Simulation summary

Si(100)-(2×1):H with one H bonded to each Si of every dimer, band of the wag of CH2 bonded to C and N (mixed with the umbrella of CH3 bonded to C; one mode per cell) at the reacting site after the step Si-H* + Hf(NEtMe)4 → Si-NEtMe* + HfH(NEtMe)3, lateral cell size 1.2 nm²; DFT (PBEsol) (remark: not checked against measurements; the product may have lower forms); out-of-plane IR intensity per cell 1.5 km/mol
hydroxylated α-cristobalite SiO₂(101) (single silanols, 4.9 OH/nm²), band of the antisymmetric C-H stretch of CH3 bonded to N (the higher in wavenumber of 2 such; 3 modes per cell) at the reacting site after the step O-H* + HfCp(NMe2)3 → O-Hf(C5H5)(NMe2)2* + HNMe2, lateral cell size 1.6 nm²; r²SCAN+rVV10 (remark: not checked against measurements; the product may have lower forms); out-of-plane IR intensity per cell 5.0 km/mol